hexagonal Sb2Te [P-3m1], +1.6% uniaxial strain along [1-100] | rVV10 | computed bandgap: 0.00 eV